Simulation summary

Ac2CuCoO6 (actinium copper cobalt oxide) (C2/m, #12)
functional: r2SCAN+U shifted to the HSE06 gap
coefficient of direct absorption for 589 nm light: 13 per μm
ideal solar cell efficiency η (thickness L = 0.5 μm, direct absorption): 10.9 %